First-principles data

PBEsol on rescaled r²SCAN geometries gives an isolated 2.08 nm thick (0001) slab of Pt2Al3 (P-3m1, No. 164) (20 atomic layers, both faces Al-terminated and cut 0.97 Å above the next Pt layer, 300 K, current along [11-20]) (remark: not checked against measurements) a ballistic conductance per width (Fermi level shifted by -0.2 eV) of 13.9 G₀/nm, a ballistic conductance per width (Fermi level shifted by -0.1 eV) of 13.3 G₀/nm, a ballistic conductance per width (Fermi level shifted by +0.1 eV) of 11.8 G₀/nm and a ballistic conductance per width (Fermi level shifted by +0.2 eV) of 11.2 G₀/nm. r2SCAN predicts that a free-standing 0.73 nm thick (100) film of PtAl (P213) (6 atomic layers, both faces Al/Pt-terminated and cut 0.92 Å above the next Al/Pt layer, with 4.2 Cl atoms/nm² adsorbed in an ordered layer on the top face, 300 K, current along the less conductive in-plane <100> axis) (remark: not checked against measurements) has a ballistic conductance per width (Fermi level shifted by -0.2 eV) of 3.55 G₀/nm, a ballistic conductance per width (Fermi level shifted by -0.1 eV) of 3.52 G₀/nm, a ballistic conductance per width (Fermi level shifted by +0.1 eV) of 3.72 G₀/nm and a ballistic conductance per width (Fermi level shifted by +0.2 eV) of 3.79 G₀/nm. r2SCAN predicts that an isolated 0.81 nm thick (112) slab of diplatinum silicide (I4/mmm, No. 139) (4 atomic layers, 300 K, current along [11-1]) (remark: not checked against measurements) has a ballistic conductance per width of 8.66 G₀/nm, a ballistic conductance per cross-sectional area of 0.823 ×10¹⁵ S/m², a ratio to the bulk's ballistic conductance per area of 1.02 and a ratio to the bulk's conductivity (at the same constant relaxation time) of 0.852. PBEsol + non-self-consistent spin-orbit coupling on rescaled r²SCAN geometries gives a free-standing 3.03 nm thick (111) film of OsAl (Pm-3m) (35 atomic layers, both faces Al-terminated, 300 K, current along [1-21]) (remark: not checked against measurements) a ballistic conductance per width of 30.8 G₀/nm, a ballistic conductance per cross-sectional area of 0.788 ×10¹⁵ S/m², a ratio to the bulk's ballistic conductance per area of 0.632 and a ratio to the bulk's conductivity (at the same constant relaxation time) of 0.368. PBEsol on rescaled r²SCAN geometries gives an isolated 0.72 nm thick (100) slab of ditantalum silicide (I4/mcm, No. 140) (7 atomic layers, both faces Si-terminated, 300 K, current along [001]) (remark: not checked against measurements) a ballistic conductance per width of 8.17 G₀/nm, a ballistic conductance per cross-sectional area of 0.884 ×10¹⁵ S/m², a ratio to the bulk's ballistic conductance per area of 1.76 and a ratio to the bulk's conductivity (at the same constant relaxation time) of 1.92.